formula & symmetry & system & method & remark & result \\
\hline
molybdenum (Mo) & Im$\bar{3}$m & unsupported (111) film with a thickness of 0.73 nm, made, 8 monolayers & RPBE on rescaled r2SCAN geometries & this method missed its lab check on elements' work functions & work function 3.92 eV \\
Mo substituting for one Si atom at a depth of 1.9 Å in Co/Si-terminated CoSi$_2$(110) & - & - & RPBE on rescaled rev-vdW-DF2 geometries & the same calculation in rev-vdW-DF2 missed its lab check on pure metals & substitution energy (Mo taken from solid Mo, Si returned to solid Si) 0.58 eV; segregation energy (from the like site 3.8 Å deep, negative if this site is favored) -0.12 eV \\
H-terminated Si(100)-(2×1), one H per surface dimer atom & - & reaction MoO2Br2 → MoOBr2(H)* + O* (in which its Mo-O bond parts, with what it took from the surface in brackets), 1.18 nm² of surface per supercell & rev-vdW-DF2//r2SCAN+rVV10 & not checked against measurements & reaction energy (from the separated reactants to the adsorbed products) -1.20 eV \\
V_O near the a-HfO$_2$/a-SiO$_2$ interface & - & 2.7 Å into the amorphous HfO2 from interface 1, total charge +2, reaction: H in the O vacancy + H on a nearby anion → the vacancy + H2 & HISS & one path at one site in one model; not checked against measurements & forward barrier 1.42 eV; reverse barrier 0.28 eV; reaction energy (final less initial state) 1.14 eV \\